First-principles data

corundum (Al2O3), substitutional carbon on the oxygen site neighboring copper at an interstitial site (C_O–Cu_i), charge-state-specific ground-state geometry by r2SCAN (remark: the spin is unsure; the supercell may bias an open shell's anisotropy; not checked against measurements) => lowest principal value of the elastic dipole tensor for q = +1, E_F = E_VBM (positive = expansive) 14.3 eV, intermediate principal double-force moment of the defect (elastic dipole, positive = expansive), charge +1, Fermi level at the top of the valence band 16.1 eV, most positive principal value of the elastic dipole tensor for charge state +1, Fermi level pinned at the VBM (positive for an expansive defect) 40.5 eV
4H-SiC (space group P63mc), substitutional vanadium on the silicon site neighboring a silicon vacancy, charge-state-specific ground-state geometry by HSE06 (remark: the spin is unsure; not checked against measurements) => lowest principal value of the elastic dipole tensor for q = -1, E_F = E_VBM (positive = expansive) 2.7 eV, intermediate principal double-force moment of the defect (elastic dipole, positive = expansive), charge -1, Fermi level at the top of the valence band 7.6 eV, most positive principal value of the elastic dipole tensor for charge state -1, Fermi level pinned at the VBM (positive for an expansive defect) 8.9 eV
cubic In2O3, substitutional hafnium on the indium site neighboring substitutional nitrogen on the oxygen site (Hf_In–N_O), charge-state-specific ground-state geometry by r2SCAN (remark: the pair may not be bound; the supercell may bias an open shell's anisotropy; not checked against measurements) => lowest principal value of the elastic dipole tensor for q = +1, E_F = E_VBM (positive = expansive) 0.1 eV, intermediate principal double-force moment of the defect (elastic dipole, positive = expansive), charge +1, Fermi level at the top of the valence band 1.2 eV, most positive principal value of the elastic dipole tensor for charge state +1, Fermi level pinned at the VBM (positive for an expansive defect) 2.7 eV
rhombohedral LaAlO3 (space group R-3c), Zn on Al's site, in its lowest form at each charge by r2SCAN (remark: rough, as the host's stress is far from linear; the supercell may bias an open shell's anisotropy; not checked against measurements) => lowest principal value of the elastic dipole tensor for q = +1, E_F = E_VBM (positive = expansive) 4.7 eV, intermediate principal double-force moment of the defect (elastic dipole, positive = expansive), charge +1, Fermi level at the top of the valence band 7.9 eV, most positive principal value of the elastic dipole tensor for charge state +1, Fermi level pinned at the VBM (positive for an expansive defect) 9.9 eV
diamond-cubic Ge (space group Fd-3m), N on Ge's site next to Si on Ge's site, in its lowest form at each charge by r2SCAN => lowest principal value of the elastic dipole tensor for q = +1, E_F = E_VBM (positive = expansive) -13.5 eV, intermediate principal double-force moment of the defect (elastic dipole, positive = expansive), charge +1, Fermi level at the top of the valence band -11.7 eV, most positive principal value of the elastic dipole tensor for charge state +1, Fermi level pinned at the VBM (positive for an expansive defect) -11.7 eV
tetragonal rutile SnO2, substitutional zinc on the tin site neighboring hydrogen at an interstitial site (Zn_Sn–H_i), charge-state-specific ground-state geometry by HSE06 (remark: the supercell may bias an open shell's anisotropy; not checked against measurements) => lowest principal elastic dipole moment at charge 0 (positive sign: defect expands the lattice) -1.9 eV, P_2 (q = 0), elastic dipole tensor eigenvalue with P_1 ≤ P_2 ≤ P_3 (positive for expansion) 3.3 eV, highest principal component of the elastic dipole tensor, P_max (charge state 0, positive for expansion of the host) 12.9 eV
InP, substitutional cadmium on the indium site neighboring substitutional tin on the indium site (Cd_In–Sn_In), charge-state-specific ground-state geometry by HSE06 => lowest principal elastic dipole moment at charge 0 (positive sign: defect expands the lattice) -0.1 eV, P_2 (q = 0), elastic dipole tensor eigenvalue with P_1 ≤ P_2 ≤ P_3 (positive for expansion) 0.0 eV, highest principal component of the elastic dipole tensor, P_max (charge state 0, positive for expansion of the host) 0.0 eV
beta-Ga2O3 (space group C2/m), substitutional beryllium on the gallium site neighboring an oxygen vacancy (Be_Ga–V_O), charge-state-specific ground-state geometry by r2SCAN (remark: not checked against measurements) => lowest principal value of the elastic dipole tensor for q = +1, E_F = E_VBM (positive = expansive) -9.4 eV, intermediate principal double-force moment of the defect (elastic dipole, positive = expansive), charge +1, Fermi level at the top of the valence band -6.4 eV, most positive principal value of the elastic dipole tensor for charge state +1, Fermi level pinned at the VBM (positive for an expansive defect) 1.3 eV
Si, selenium substitutional neighboring hydrogen at an interstitial site (Se_Si–H_i), charge-state-specific ground-state geometry by DD-r²SCAN => lowest principal value of the elastic dipole tensor for q = +1, E_F = E_VBM (positive = expansive) 4.1 eV, intermediate principal double-force moment of the defect (elastic dipole, positive = expansive), charge +1, Fermi level at the top of the valence band 4.1 eV, most positive principal value of the elastic dipole tensor for charge state +1, Fermi level pinned at the VBM (positive for an expansive defect) 9.2 eV
wurtzite GaN (space group P63mc), Zn on Ga's site next to Zn on Ga's site, in its lowest form at each charge by r2SCAN (remark: the pair may not be bound; not checked against measurements) => lowest principal value of the elastic dipole tensor for q = -2, E_F = E_VBM (positive = expansive) 2.7 eV, intermediate principal double-force moment of the defect (elastic dipole, positive = expansive), charge -2, Fermi level at the top of the valence band 3.0 eV, most positive principal value of the elastic dipole tensor for charge state -2, Fermi level pinned at the VBM (positive for an expansive defect) 8.5 eV
Si2N2O (space group Cmc21), Al on Si's site next to a vacancy of O, in its lowest form at each charge by HSE06 (remark: not checked against measurements) => lowest principal value of the elastic dipole tensor for q = -1, E_F = E_VBM (positive = expansive) -5.2 eV, intermediate principal double-force moment of the defect (elastic dipole, positive = expansive), charge -1, Fermi level at the top of the valence band 1.9 eV, most positive principal value of the elastic dipole tensor for charge state -1, Fermi level pinned at the VBM (positive for an expansive defect) 5.1 eV
monoclinic HfO2, substitutional aluminum on the hafnium site neighboring substitutional tungsten on the hafnium site (Al_Hf–W_Hf), charge-state-specific ground-state geometry by r2SCAN (remark: not checked against measurements) => lowest principal value of the elastic dipole tensor for q = +1, E_F = E_VBM (positive = expansive) -19.2 eV, intermediate principal double-force moment of the defect (elastic dipole, positive = expansive), charge +1, Fermi level at the top of the valence band -15.4 eV, most positive principal value of the elastic dipole tensor for charge state +1, Fermi level pinned at the VBM (positive for an expansive defect) -5.4 eV
ZnSe, substitutional indium on the zinc site neighboring a selenium vacancy (In_Zn–V_Se), charge-state-specific ground-state geometry by DD-r²SCAN (remark: not checked against measurements) => lowest principal value of the elastic dipole tensor for q = +1, E_F = E_VBM (positive = expansive) 0.6 eV, intermediate principal double-force moment of the defect (elastic dipole, positive = expansive), charge +1, Fermi level at the top of the valence band 3.3 eV, most positive principal value of the elastic dipole tensor for charge state +1, Fermi level pinned at the VBM (positive for an expansive defect) 3.3 eV
zircon (ZrSiO4), substitutional phosphorus on the silicon site neighboring substitutional yttrium on the zirconium site (P_Si–Y_Zr), charge-state-specific ground-state geometry by DD-r²SCAN (remark: the pair may not be bound; not checked against measurements) => lowest principal value of the elastic dipole tensor for q = -2, E_F = E_VBM (positive = expansive) 16.9 eV, intermediate principal double-force moment of the defect (elastic dipole, positive = expansive), charge -2, Fermi level at the top of the valence band 18.8 eV, most positive principal value of the elastic dipole tensor for charge state -2, Fermi level pinned at the VBM (positive for an expansive defect) 28.7 eV
alpha-quartz SiO2, substitutional carbon on the silicon site neighboring substitutional gallium on the silicon site (C_Si–Ga_Si), charge-state-specific ground-state geometry by HSE06 (remark: not checked against measurements) => lowest principal value of the elastic dipole tensor for q = -1, E_F = E_VBM (positive = expansive) -7.7 eV, intermediate principal double-force moment of the defect (elastic dipole, positive = expansive), charge -1, Fermi level at the top of the valence band -5.6 eV, most positive principal value of the elastic dipole tensor for charge state -1, Fermi level pinned at the VBM (positive for an expansive defect) 0.3 eV
MgO, substitutional scandium on the magnesium site neighboring hydrogen at an interstitial site (Sc_Mg–H_i), charge-state-specific ground-state geometry by HSE06 (remark: the pair may not be bound; not checked against measurements) => lowest principal value of the elastic dipole tensor for q = +2, E_F = E_VBM (positive = expansive) 7.7 eV, intermediate principal double-force moment of the defect (elastic dipole, positive = expansive), charge +2, Fermi level at the top of the valence band 13.1 eV, most positive principal value of the elastic dipole tensor for charge state +2, Fermi level pinned at the VBM (positive for an expansive defect) 13.1 eV